First-principles data

Task: estimate the r²SCAN result for PrSn2 (Cmmm, No. 65).
Answer: volume per atom 28.6 A^3/atom

Q: What does r²SCAN+rVV10 give for NaPaBrCl4 (C2/m)?
A: The electron DOS effective mass is 18 m_e, the CB effective density of states at 300 K is 1.9e+21 per cm³, the separation between the lowest conduction band and the next one of the same spin is 0.12 eV, the density-of-states mass md* for holes is 28 m_e, the effective density of states for holes at T = 300 K is 3.7e+21 per cm³ and the energy offset ΔE to the next same-spin valence band is 2.65 eV.

Task: estimate the r²SCAN result for AuP (Imma, No. 74).
Answer: theoretical band gap 0.75 eV

Q: What does r²SCAN+rVV10 give for K4HgAs2 (R-3m, No. 166)?
A: The average partial charge on potassium by Bader partitioning is 0.75 e, the average partial charge on mercury by Bader partitioning is -0.40 e and the average partial charge on arsenic by Bader partitioning is -1.31 e.

Task: estimate the r²SCAN result for Ni4RuAl5 (P4/mmm, No. 123).
Answer: interband part of Im ε(ω) at a photon energy of 3 eV 8.1 and interband part of Im ε(ω) at a photon energy of 5 eV 9.7

Q: What does r²SCAN+U+rVV10 give for NH4FeCl3 (P1, No. 1)?
A: The net spin moment is 0.00 μB per atom.

Q: What does r²SCAN+rVV10 give for RbAgAuBr6 (P1)?
A: The effective density of states for holes at T = 300 K is 2e+20 per cm³, the energy offset ΔE to the next same-spin valence band is 0.42 eV and the energy distance to the opposite-spin VBM is 0.40 eV.

Task: estimate the r²SCAN result for Cu5Au (P4/mmm).
Answer: ρλ along the worst axis 8.44 ×10⁻¹⁶ Ω m²